Simulation summary

| formula | symmetry | method | energy of formation [eV/atom] |
|---|---|---|---|
| SrMg$_5$Al$_2$ | Immm | DFT (r2SCAN) | -0.08 |